First-principles data

In2O3 glass, reaction In-O + NH3 → In-NH2 + H-O of one molecule with one In-O bond, at one 2.24 Å bond picked as typical, with the attacked In bonded to 6 O, and the leaving O to 4 In at angles of 99°, 100° and 103° to the bond
functional: transition-state theory on r²SCAN+rVV10
remark: not checked against measurements; a learned potential made the glass; other bonds change too; the search is unsure in glasses with a metal; includes the molecule's move from another atom, where it may react more easily; rough, as the saddle's unstable mode wasn't resolved; the attacked bond doesn't fully break; no tunnelling or back reaction
intrinsic rate constant at 400 °C with the molecule in place at the bond (log10 of the value in s⁻¹): 6.3
intrinsic rate constant at 900 °C with the molecule in place at the bond (log10 of the value in s⁻¹): 9.2

amorphous In-Ga-Zn oxide (In:Ga:Zn = 3:1:1), H atom (neighbours In at 1.93 Å (which has 5 O), In at 1.99 Å (5 O); nearest O at 2.63 and 2.69 Å) at an O vacancy holding two H (charge +2; as one H on metal and a hydroxyl; the missing O was bonded to 3 In and 1 Zn; nearest metals In at 2.1 Å, In at 2.2 Å, Zn at 2.7 Å, In at 2.7 Å and Zn at 2.9 Å)
functional: DFT-r2SCAN
remark: such values missed their lab check, which had only other elements; a learned potential made the glass; the sign means little, as η is near 1
C_Q(²H): 0.030 MHz
quadrupole asymmetry parameter η: 0.93

an N vacancy near the interface of Si3N4 on GaN(1-100), 5.2 Å into the amorphous Si3N4 from interface 2, at a site bonded to 3 Si
functional: HISS
remark: one site in one model; one charge is only metastable; the same calculation in HSE06 missed its lab check
+1/-1 trap level above the GaN valence band edge: 4.18 eV
0/-1 trap level above the GaN valence band edge: 4.41 eV

free-standing SnO2(110) thin film (rutile, P42/mnm, 6 cation layers), 2×1 cell, bare, doped with 2 N for O and 1 O vacancy per 43 Å² cell, dopants in the middle layers
functional: r²SCAN on r²SCAN+rVV10 geometries
remark: not checked against measurements
nitrogen incorporation energy with uptake of NH3 and release of H2O: 3.006 eV per N
magnitude of the doping-induced change in the vacuum-level step: 0.03 eV

SiCl3OCH(CH3)2* fragmentation step giving CH3CH(CH3)O* + SiCl3* on a Ti5Si3(0001) slab with an Si/Ti mixed termination
functional: optB88-vdW//rev-vdW-DF2
remark: not checked against measurements; the program warned about an electronic state
reaction energy for separately adsorbed reactants and products: -1.92 eV

non-crystalline In–Ga–Zn oxide with [In]:[Ga]:[Zn] = 2:3:1, O atom (neighbours Ga at 1.85 Å (which has 5 O), In at 2.09 Å (4 O), In at 2.12 Å (6 O); 3.87 Å from the defect) at interstitial H (charge -1; as H on metal; nearest metals Ga at 1.6 Å, In at 2.0 Å, Zn at 3.0 Å, Ga at 3.1 Å and In at 3.5 Å)
functional: HSE06 on r²SCAN geometries
remark: such values missed their lab check; a learned potential made the glass; usually not the lowest form at this charge; includes a lasting rearrangement of the glass
¹⁷O quadrupolar coupling constant C_Q: 5.00 MHz
quadrupole asymmetry parameter η: 0.44

cubic silver (Ag) [Fm-3m], in tension along [211], other stresses relaxed
functional: DFT-r2SCAN
remark: past the first instability in r2SCAN
separation of the neighboring silver atoms pulled apart most under tensile loading to 10% strain: 3.106 angstrom
separation of the neighboring silver atoms pulled apart most under tensile loading to 12.5% strain: 3.160 angstrom
separation of the neighboring silver atoms pulled apart most under tensile loading to 15% strain: 3.215 angstrom
separation of the neighboring silver atoms pulled apart most under tensile loading to 17.5% strain: 3.271 angstrom
separation of the neighboring silver atoms pulled apart most under tensile loading to 20% strain: 3.327 angstrom

amorphous indium-zinc oxide (2:1 In:Zn), Zn atom (bonded to 4 O; 3.80 Å from the defect) at an O vacancy holding one H (charge -1; as H on metal; the missing O was bonded to 4 In; nearest metals In at 2.0 Å, In at 2.2 Å, In at 2.3 Å, In at 2.6 Å and Zn at 3.5 Å)
functional: LAK on r²SCAN geometries
remark: such values missed their lab check; a learned potential made the glass; it may ionize in a larger cell; metals trap two of the electrons, and in HSE06 such forms are almost never as stable as charge +1
electric quadrupole interaction constant C_Q(⁶⁷Zn): 19.5 MHz

α-cristobalite SiO2(101) surface with 4.9 single silanol groups per nm², band of the symmetric N-C stretch of CH3 bonded to N (mixed with the N-N stretch of NH bonded to Hf and N; one mode per cell) at the reacting site after the step O-HfCl3* + Me2NNH2 → O-HfCl2(NHNMe2)* + HCl (earlier: HfCl4 binds at O-H and loses Cl as HCl), 1.6 nm² cell
functional: rev-vdW-DF2
remark: such values missed their lab check in r2SCAN+rVV10; the product may have lower forms
harmonic normal-mode frequency: 806 cm^-1

atomic Al adsorbed on Al-terminated RuAl(100) precovered with 14.9 Al per nm², 1.61 nm² cell
functional: optB88-vdW//rev-vdW-DF2
remark: the same calculation in rev-vdW-DF2 missed its lab check on clean surfaces; the layer is metastable
formation energy referenced to solid Al: -0.05 eV

Aurivillius-phase strontium bismuth tantalate [Cmc2_1], Si_Bi, with the pure elements as reservoirs
functional: rev-vdW-DF2 with HSE06 band edges
remark: not checked against measurements
formation energy for E_F in the middle of the band gap: -2.88 eV
most stable charge state with the Fermi level at midgap: 1 e

O vacancy whose neighbors include 2 N in place of 2 O, near the interface of a-HfO2 on a-SiO2, 1.2 Å into the amorphous HfO2 from interface 1
functional: HISS
remark: one site in one model; a metastable level in HSE06; involves a charge at which two N have bonded as N2 or its anion; the defect moves or rebonds away from this site; includes a wider rearrangement of the stack; the same calculation in HSE06 missed its lab check
(+3/+2) charge transition level above the VBM of amorphous HfO2: 3.13 eV
(+2/+1) charge transition level above the VBM of amorphous HfO2: 3.34 eV

cubic aluminum nitride (AlN) [F-43m], in tension along [100], other stresses relaxed
functional: DFT-r2SCAN
remark: past the first instability in r2SCAN
ε_trans (⊥ load, ⊥ [010]) at ε_axial = +52.5%: -3.2 %

GaN(10-10) with one NH2 on each surface Ga atom and one H on each surface N atom, Ga atom (in C2H6Ga; bonded to 2 C, and to 2 N of the surface) of the adsorbed product of the step N-H* + GaMe3 → N-GaMe2* + CH4, coverage 1.01 per nm²
functional: HSE06 ΔSCF on r²SCAN+rVV10 geometries
remark: its lab check passed, but had no case like this; the product may have lower forms
binding energy offset of the gallium 2p3/2 photoemission peak from the substrate's own peak: -0.08 eV

Pt(CH3)3Cp adsorbed on Si-terminated PtSi(011) (axes b < a < c) precovered with 3.8 CH3 per nm², 1.58 nm² cell
functional: optB88-vdW//rev-vdW-DF2
remark: the same calculation in rev-vdW-DF2 missed its lab check on clean surfaces; it binds differently on the clean surface
ΔΔE_ads vs. clean surface (positive = weaker binding): -0.87 eV

polar orthorhombic ZrO2 (space group 29) with cation-site Eu at 6.25% and compensating O vacancies on 1.56% of the O sublattice, stress-free, one quasi-random Zr30Eu2O63 cell, single domain, axis 1 the long one and 3 along the polarization as counted from fluorite
functional: DFT-r2SCAN
remark: not checked against measurements
second-order elastic constant C44: 73 GPa
second-order elastic constant C55: 71 GPa
second-order elastic constant C66: 105 GPa